Simulation summary

1. Mg2HfPb (P4/mmm, #123): r2SCAN N(E) within ~0.4 eV of EF 0.451 states/eV per atom